crystal	space group	case	theory	remark	compression modulus [GPa]
trigonal Ba6NiAu intermetallic	P-31c	-	HSE06	-	13
rhombohedral Be1 Mg3 S2 Se2	R3m	-	PBEsol	-	58
monoclinic H1 K1 Se1	P2_1/m	keeping the RbHSe lattice	PET-MAD-S 1.6 (machine-learned potential)	-	7
tetragonal Cu8Ru intermetallic	I4/mmm	-	MACE-MPA-0 (machine-learned potential)	-	145
tetragonal FeCoPd6 intermetallic	P4/mmm	-	rVV10	-	164
orthorhombic Ge1 Pt2 Si3 Ti4	Amm2	-	MACE-MPA-0 (machine-learned potential)	-	154
Zn3Mg3Se2Te4	Cm	-	SevenNet-l3i5 (machine-learned potential)	-	41
RuZr5N5	C2/m	-	PET-OMAD-S (machine-learned potential)	-	216
tetragonal B2 P1 Sb1	I-42d	-	r2SCAN	-	135
rhombohedral Bi2 S1 Sb2 Te5	R3m	-	PET-OMat-S+D3(BJ) (machine-learned potential)	-	34
monoclinic Cd1 Se3 Te2 Zn4	Cm	-	PBEsol	-	55
monoclinic Hg2 S2 Se1 Zn1	C2	-	vdW-DF2	doubtful: it relaxed to a cell whose proportions differ from the given one's by over 8%	21
Au3Cu3P2S8	P1	-	PET-OMat-S (machine-learned potential)	-	34
tetragonal Ag3Ni intermetallic	P4/mmm	-	PET-OMat-S (machine-learned potential)	-	105
rhombohedral B2 Hf1 O6 Pb1	R-3	-	MACE-MPA-0 (machine-learned potential)	-	105
monoclinic Ca2Pd2Ag intermetallic	C2/c	-	r2SCAN	-	64